La2Y2Sn2O (space group I4/mmm), neutral interstitial O, 35-atom cell by r²SCAN -> largest atomic shift in the host crystal 0.296 angstrom
Cd2HgZnTe4 (space group P-42m), neutral interstitial Te, 32-atom cell by HSE -> largest atomic shift in the host crystal 1.438 angstrom
BaHfAs2 (space group P63/mmc), neutral interstitial Hf, 32-atom cell by r²SCAN -> largest atomic shift in the host crystal 0.482 angstrom
beta-Ta2N, neutral H interstitial, 27-atom cell by r²SCAN -> largest atomic shift in the host crystal 0.023 angstrom